Computed values

[HSE06 + spin-orbit coupling] Ge/MgSe heterojunction on In0.3125Ga0.6875As(110): band offset VBM(first layer) − VBM(second layer) = 2.55 eV, calculated band gap E_g of the first layer = 0.218 eV, calculated band gap E_g of the second layer = 3.50 eV
[r2SCAN+rVV10 with HSE06 band edges] Ca3Ti2O7(100)/Gd3NbO7(010) heterojunction (remark: 4f levels left out): band offset VBM(film) − VBM(substrate) = 0.0450 eV, band offset CBM(film) − CBM(substrate) = -0.182 eV
[r2SCAN+rVV10] In2ClF in No. 26: elastic shear modulus = 9 GPa, Young's modulus E = 22 GPa
[r2SCAN] BeSnN2 in No. 33: ρ = 5.89 g/cm³, energy above the lowest-energy combination of other phases = 57 meV atom⁻¹, cohesive energy per atom = 4.59 eV/atom
[r2SCAN+rVV10] Cr(110) deposited on YF3(010) (β-YF3 structure): equilibrium interface separation d_eq = 1.84 Å
[r2SCAN] LiCuMg3S4 in R3m: elastic shear modulus = 48 GPa, Young's modulus E = 120 GPa
[r2SCAN+rVV10] BaS(100)/KCl(100) interface: interfacial work of separation = 0.595 J/m2, shortest nearest-neighbour distance across the interface = 3.18 Å, dipole-induced potential shift at the interface = 0.113 eV
[r2SCAN] Zn4SiP4 in No. 115: net spin moment = 0.00 Bohr magnetons per atom
[r2SCAN+rVV10 with HSE06 band edges] cubic ZnS(110)/CaGeN2(110) heterojunction, lattice match 2: band offset VBM(film) − VBM(substrate) = 0.370 eV, band offset CBM(film) − CBM(substrate) = -0.235 eV
[r2SCAN] Hf6NiAlSb(10-10) surface in No. 190, no spin: surface energy σ = 1.91 J/m2
[r2SCAN+rVV10 with HSE06 band edges] Ar(111)/Te2O5(001) heterojunction: band offset VBM(film) − VBM(substrate) = -2.73 eV, band offset CBM(film) − CBM(substrate) = 4.35 eV
[r2SCAN] TiV8Zn3Ga2C4 in No. 187 (remark: the magnetic order is undecided): maximum magnetic moment on an individual atom = 0.23 Bohr magnetons, saturation magnetization = 0.00 T, absolute spin polarisation at the Fermi level = 0.00 %, energy of the lowest non-ferromagnetic order relative to the ferromagnetic state = -4 meV per magnetic atom